Simulation summary

1. TiS [P-6m2], Sn substituting for Ti, 1 in 18: WC density of states within about 0.4 eV of the Fermi level 0.396 states/eV per atom
2. In₄Ir₂Y₃ [No. 174], neutral Y vacancy, supercell size: 27 atoms: vdW-DF-cx density of states within about 0.4 eV of the Fermi level 0.631 states/eV per atom
3. alpha-elemental tin, C substitutional, 1/32 substitution: DFT-HSE06 density of states within about 0.4 eV of the Fermi level 0.063 states/eV per atom
4. Al₂In₂N₃Sb [No. 6], neutral In vacancy (site 2 of 4), supercell size: 32 atoms: r²SCAN+SOC (remark: doubtful) density of states within about 0.4 eV of the Fermi level 0.125 states/eV per atom
5. Ru₄TaTi₃ [No. 123]: SCAN+rVV10 density of states within about 0.4 eV of the Fermi level 0.581 states/eV per atom
6. PdPtZr₆ [No. 200], neutral Zr-on-Pd antisite, supercell size: 32 atoms: BEEF-vdW density of states within about 0.4 eV of the Fermi level 1.212 states/eV per atom
7. Ag3AsO4 [P-43n], Cu substituting for As, 1 in 4: optB88-vdW density of states within about 0.4 eV of the Fermi level 0.606 states/eV per atom, net spin moment of the cell 0.004 μB, largest spin moment on one atom 0.000 μB
8. AgPd₃Ti₂ [No. 99], Ag-site Zn, 1/4 substitution: DFT-r2SCAN density of states within about 0.4 eV of the Fermi level 0.487 states/eV per atom
9. Al₂Pt₃La [No. 191], neutral La vacancy, supercell size: 36 atoms: DFT-r2SCAN density of states within about 0.4 eV of the Fermi level 0.356 states/eV per atom
10. Ir₂Ti₃Zr₃ [No. 155]: DFT-HSE06 density of states within about 0.4 eV of the Fermi level 0.879 states/eV per atom
11. Zr2RuGe2 [P4/mbm], neutral Ge vacancy, 30-atom cell: DFT-r2SCAN density of states within about 0.4 eV of the Fermi level 0.503 states/eV per atom
12. Al₃Zn₄MgCa₂ [No. 115], neutral Zn vacancy (site 1 of 3), supercell size: 30 atoms: BEEF-vdW density of states within about 0.4 eV of the Fermi level 0.450 states/eV per atom